Q: What does MACE-MPA-0 (machine-learned potential) give for CoRuAl2 (Fm-3m)?
A: The bulk modulus is 203 GPa.

Task: estimate the PET-MAD-S 1.6 (machine-learned potential) result for GaAl6SbAs6 (Cm).
Answer: bulk modulus 64 GPa